When the reaction O-[C6H15Si]* + HfCl4 → O-HfCl3* + [C6H15Si]Cl at a full inhibitor layer of butyl(dimethylamino)dimethylsilane (bound by SiMe2(nBu)(NMe2) + H* → SiC6H15* + C2H7N; 2.1 per nm²) on OH-terminated amorphous SiO2 (4.1 OH nm⁻²) (1.45 nm² periodic slab model) is calculated with r2SCAN+rVV10 (remark: one patch of a glass that a learned potential made; the slab has a lower form), the reacting Si–Cl bond distance at the saddle point is 2.53 Å, the reacting Hf–O bond distance at the saddle point is 2.18 Å, the reacting Si–O bond distance at the saddle point is 2.23 Å and the reacting Hf–Cl bond distance at the saddle point is 2.51 Å.